DFT results

Q: What does DFT-r2SCAN give for a Zn atom (bonded to 4 O; 3.61 Å from the defect) at interstitial H (charge -1; as a hydroxyl; nearest metals Zn at 2.5 Å, Zn at 2.6 Å, Zn at 2.6 Å, Zn at 2.7 Å and In at 2.7 Å) in amorphous In-Zn oxide (In:Zn = 1:5) (remark: such values missed their lab check; a learned potential made the glass; it may ionize in a larger cell; metals trap two of the electrons, and in HSE06 such forms are almost never as stable as charge +1; includes a lasting rearrangement of the glass)?
A: The quadrupole coupling C_Q of ⁶⁷Zn is 16.9 MHz and the field-gradient asymmetry η is 0.44.

Q: What does LAK on r²SCAN geometries give for a Zn atom (bonded to 4 O; 3.77 Å from the defect) at an O vacancy with two H 4.1 and 4.2 Å away (charge 0; as two H on metals; the missing O was bonded to 4 In; the metals nearest to the vacant site are In at 2.3 Å, In at 2.6 Å, In at 2.6 Å, In at 2.8 Å and Zn at 3.0 Å) in amorphous In-Zn oxide (In:Zn = 1:2) (remark: such values missed their lab check; a learned potential made the glass)?
A: The quadrupole coupling C_Q of ⁶⁷Zn is -12.6 MHz.

Task: estimate the r²SCAN with semicore states result for a Zn atom (bonded to 5 O at 1.88 to 2.36 Å) in amorphous ternary oxide containing gallium and zinc in a mole ratio of 1 to 5 (defect-free, quenched sample 4) (remark: such values missed their lab check; a learned potential made the glass).
Answer: quadrupole coupling C_Q of ⁶⁷Zn -39.3 MHz